Calculated properties

SnNb2 (Cmmm, orthorhombic) | optB88-vdW (remark: without LO-TO splitting) | highest phonon wavenumber at q = 0 (without LO–TO splitting): 229 cm^-1
palladium monogermanide (P213, cubic), external pressure of 5 GPa | HSE12s (remark: without LO-TO splitting) | highest phonon wavenumber at q = 0 (without LO–TO splitting): 192 cm^-1
Ba4H4IBr3 (I4mm, tetragonal) | DFT-r2SCAN (remark: without LO-TO splitting) | highest phonon wavenumber at q = 0 (without LO–TO splitting): 857 cm^-1
WNi3Mg2 (P4/mmm) | DFT-PBEsol (remark: without LO-TO splitting) | highest phonon wavenumber at q = 0 (without LO–TO splitting): 292 cm^-1